CuPd4O5 (space group Cccm), gap: HSE06, wavelength: 365, period: 100, width: 30, height: 150; r²SCAN+U, with independent particles; film's refractive index n at 365 nm: 2.36; film's extinction coefficient k at 365 nm: 1.76
Ca4Y2Pb2CO (space group P4/mmm, no. 123), gap: HSE06, wavelength: 365, period: 100, width: 30, height: 150; r²SCAN, with independent particles; film's refractive index n at 365 nm: 3.07; film's extinction coefficient k at 365 nm: 2.27
half-Heusler ZrCoAs, gap: own, wavelength: 365, period: 100, width: 30, height: 150; r²SCAN, with independent particles; film's refractive index n at 365 nm: 4.19; film's extinction coefficient k at 365 nm: 3.28
Bi2SnS4 (space group Pnma), gap: own, wavelength: 365, period: 100, width: 30, height: 150; r²SCAN with the gap of VASP's r²SCAN, with independent particles; film's refractive index n at 365 nm: 3.75; film's extinction coefficient k at 365 nm: 2.69
Sc4NbV3Ir8Sb8 (space group P-4), gap: HSE06, wavelength: 365, period: 100, width: 30, height: 100; r²SCAN with the gap of HSE06, with independent particles; film's refractive index n at 365 nm: 3.95; film's extinction coefficient k at 365 nm: 2.38
HfTaGe2As2 (space group P4mm, no. 99), gap: HSE06, wavelength: 365, period: 100, width: 30, height: 150; PBEsol, with independent particles; film's refractive index n at 365 nm: 3.74; film's extinction coefficient k at 365 nm: 3.06
RhTe3 (space group P2_1/c, no. 14), gap: HSE06, wavelength: 365, period: 100, width: 30, height: 150; r²SCAN+rVV10 with the gap of HSE06, with independent particles; film's refractive index n at 365 nm: 3.12; film's extinction coefficient k at 365 nm: 3.21
Li6Cd5SnSb4 (space group I-4, no. 82), gap: own, wavelength: 365, period: 100, width: 30, height: 150; r²SCAN+rVV10, with independent particles; film's refractive index n at 365 nm: 3.88; film's extinction coefficient k at 365 nm: 2.81
Ba9Pb16Zr6Ti2O25Se2S14 (space group Fmm2); r²SCAN with the gap of HSE06, with independent particles; film's refractive index n at 365 nm: 3.56
CuNi3O7 (space group P-1, no. 2), gap: own, wavelength: 365, period: 100, width: 30, height: 150; r²SCAN, with independent particles; film's refractive index n at 365 nm: 2.30; film's extinction coefficient k at 365 nm: 2.55
WNiB (space group Pnma, no. 62), gap: HSE06, wavelength: 365, period: 100, width: 30, height: 180; r²SCAN, with independent particles; film's refractive index n at 365 nm: 3.08; film's extinction coefficient k at 365 nm: 2.92
TaRe2B (space group Cmcm, no. 63), gap: HSE06, wavelength: 365, period: 100, width: 30, height: 150; PBEsol, with independent particles; film's refractive index n at 365 nm: 3.82; film's extinction coefficient k at 365 nm: 3.48